Calculated properties

Calculations on a Zn atom (bonded to 4 O; 3.92 Å from the defect) at interstitial H (charge +1; as a hydroxyl; nearest metals Zn at 2.4 Å, Zn at 2.4 Å, Zn at 2.5 Å, Zn at 2.6 Å and Zn at 2.8 Å) in amorphous GaZnO_x (Ga/Zn = 1/5) with HSE06 on r²SCAN geometries (remark: such values missed their lab check; a learned potential made the glass; includes a lasting rearrangement of the glass; the sign means little, as η is near 1) yield a QCC C_Q for Zn-67 of -18.8 MHz. With TASK on r²SCAN+rVV10 geometries, we obtain for hexagonal 2H-MoTe2 (P63/mmc) with Te sites 1% occupied by P (2.6×10²⁰ dopants/cm³) (bulk layered crystal, periodic array of neutral dopants, at the undoped r2SCAN+rVV10 lattice, no spin-orbit coupling) (remark: not checked against measurements) an energy of the K conduction-band valley above the conduction-band minimum (undoped host) of 0.026 eV, a change on doping in the energy of the conduction valley at K relative to the band edge of -0.020 eV and an energy separation of the K valence valley below the VBM in the pristine host of 0.038 eV. With HSE06 + one-dimensional multiphonon theory, we obtain for a substitutional Sb dopant adjacent to a Si self-interstitial (Sb(Si)–Si(i)) in diamond cubic silicon in No. 227 (net spin 0 μB at charge +1 and 1 μB at charge 0, in a metastable form at charge +1 and 0) (remark: from an extrapolated curve; other routes probably dominate; such values missed their lab check badly, and real capture can be far faster) a direct NMP electron capture cross section, 300 K, charge state +1 of 2e-14 cm², a direct NMP electron capture cross section, 150 K, charge state +1 of 8.4e-15 cm², a direct NMP electron capture cross section, 450 K, charge state +1 of 3.2e-14 cm², a direct multiphonon electron capture coefficient at 300 K for the defect in charge state +1 of 4.2e-07 cm³/s and a local Arrhenius activation energy of the electron-capture cross-section σn at about 300 K, trap charge +1 before capture of 0.03 eV. Calculations on cyclo[C(CH3)(SiH2)CHCHCHCH]* dissociating to (MeCp)* + SiH2* on the silicon-terminated HfSi(210) surface (axes b < c < a) with r²SCAN+rVV10//rev-vdW-DF2 (remark: not checked against measurements) yield a reaction energy E_rxn, non-interacting separate adsorbates of -0.85 eV.